Computed values

At the HSE06-D3//r²SCAN+rVV10 level, ZnEt2 adsorbed on 4H-SiC(0001), with one H on each top Si atom (coverage 0.64 per nm², intact) (remark: not checked against measurements) shows an adsorption energy (negative if bound) of -0.54 eV. At the PBE0-D3(BJ)//ωB97X-D3(BJ) level, dissociative ionization of gas-phase ReO2Cl3 by electron impact to give ReO2Cl2⁺ + Cl + 2e⁻ (remark: not checked against measurements) shows a thermochemical threshold energy at 0 K of 10.81 eV. At the CCSD(T)//ωB97X-D3(BJ) level, the gas-phase dissociative electron attachment e⁻ + TiO(OH) → TiO⁻ + OH (remark: not checked against measurements; some of this molecule's thresholds have a large triples correction) shows a thermochemical threshold energy at 0 K of 3.38 eV. According to PBE0-D3(BJ)//ωB97X-D3(BJ), the gas-phase abstraction Ru(C2H5)Cp(CO)2 + OH → Ru(CH3CH)Cp(CO)2 + H2O (remark: the same calculation in ωB97M-V missed its lab check on transition metals' reaction enthalpies) has a reaction enthalpy at 298 K of -89.8 kJ/mol. According to r2SCAN, a Ga atom (bonded to 6 O at 1.94 to 2.15 Å) in a-InGaZnO (In:Ga:Zn = 4:1:1) (defect-free, quenched sample 4) (remark: such values missed their lab check; a learned potential made the glass) has a quadrupole coupling C_Q of ⁷¹Ga of 13.9 MHz and a field-gradient asymmetry η of 0.61. According to r²SCAN+rVV10, the reaction Ru(tmm)(CO)3 → Ru(tmm)(CO)2* + CO (Ru(tmm)(CO)3 = tricarbonyl(trimethylenemethane)ruthenium) at a full inhibitor layer of benzotriazole (bound by benzotriazole + OH* → C6H4N3* + H2O; 2.1 per nm²) on amorphous SiO2 with 4.1 OH/nm² (1.45 nm² cell) (remark: an unconfirmed saddle; one patch of a glass that a learned potential made; the slab has a lower form) has a Bader charge of the reacting O atom at the transition state of -1.48 e, a Bader charge of the reacting Ru atom at the transition state of 0.87 e and a Bader charge of the reacting C atom at the transition state of 1.16 e. At the r2SCAN level, the bound O–vacancy pair, with the vacancy on the Nb site, in NbAl3 (I4/mmm) (O next to 4 Al, including the vacancy's formation, O taken from O2 gas, removed Nb referred to the pure element) (remark: not checked against measurements) shows a solution energy (without zero-point energy) of -0.74 eV and a solution energy (with zero-point energy) of -0.73 eV. According to HSE06 + one-dimensional multiphonon theory, O-site C in monoclinic HfO2 (on the O site with 4 Hf neighbours at a mean 2.20 Å, net spin 0 μB at charge 0 and 1 μB at charge -1) (remark: one charge is never the lowest (negative U); a lower electronic state was found; the carrier changes its orbital on the way; one vibration describes it poorly; from an extrapolated curve; near or past the s-wave limit, so it only shows fast capture; such values missed their lab check badly, and real capture can be far faster) has a direct multiphonon capture cross-section at 300 K (electron capture at charge 0) of 7.6e-15 cm², a direct multiphonon capture cross-section at 150 K (electron capture at charge 0) of 6.5e-15 cm², a direct multiphonon capture cross-section at 450 K (electron capture at charge 0) of 8e-15 cm², a direct multiphonon capture coefficient at 300 K (electron capture at charge 0) of 7.1e-08 cm³/s and an activation energy of the capture cross-section near 300 K (electron capture at charge 0) of 0.01 eV. According to HSE06 on r²SCAN geometries, an O atom (bonded to 3 Ga; 3.80 Å from the defect) at interstitial H (charge +1; as a hydroxyl; nearest metals Ga at 2.4 Å, In at 2.6 Å, Zn at 2.7 Å, Zn at 2.7 Å and Ga at 2.9 Å) in a-InGaZnO4 (cooling rate 3 K/ps) (remark: such values missed their lab check; a learned potential made the glass) has a quadrupole coupling C_Q of ¹⁷O of 4.98 MHz. According to rev-vdW-DF2, the reaction W(CH3C(CH2)(CH3)N)((CH3)3CN)(N(CH3)2)2* → W((CH3)3CN)(N(CH3)2)2* + CH3C(CH2)(CH3)N* on Si-terminated tetragonal WSi2(112) (remark: this method puts whole depositions too far uphill) has a reaction energy (each species adsorbed separately) of -1.15 eV. At the HSE06 level, HfO2:Dy (Pca2₁, 18.8% cation-site substitution, 4.69% of O sites vacant for charge balance) (stress-free, one quasi-random Hf26Dy6O61 cell, single domain, axis 1 the long one and 3 along the polarization as counted from fluorite) (remark: not checked against measurements; the polar phase is strongly distorted) shows a piezoelectric constant d33 of -0.5 pm/V, a piezoelectric constant d31 of 0.5 pm/V, a piezoelectric constant d32 of -0.5 pm/V, a piezoelectric constant d15 of 3.6 pm/V, a piezoelectric constant d24 of 7.8 pm/V and a piezoelectric constant d33,f of a clamped film (along c) of -0.48 pm/V. According to LC-ωPBE-D3(BJ)/SMD//B3LYP-D4, Si–Ge oxidation by H2O2(aq) in SiGe modeled as the SiH(OH)2-GeH3 cluster (3 further explicit waters, etchant at 1 mol/L, multistep oxidation) (remark: this method missed its lab check; in ωB97M-V/SMD it lies below a neighboring minimum, so is no barrier from that side) has a Gibbs energy of the first transition state relative to the separated reactants (Si-O forms and H transfer, 25 °C) of 77.6 kJ/mol and a Gibbs energy of the second transition state relative to the separated reactants (2 H transfers, 25 °C) of 73.2 kJ/mol.